Simulation summary

GeS2 (P42/nmc) by PBEsol+D3(BJ) (remark: doubtful: it relaxed to a cell whose proportions differ from the given one's by over 8%) => directional harmonic mean hole mass ⟨1/m_h*⟩⁻¹ 1.172 m0
Cd2Se7Sn6Te (I4/mmm) by r²SCAN => density of states N(E) averaged over approximately E_F ± 0.4 eV 0.144 states/eV per atom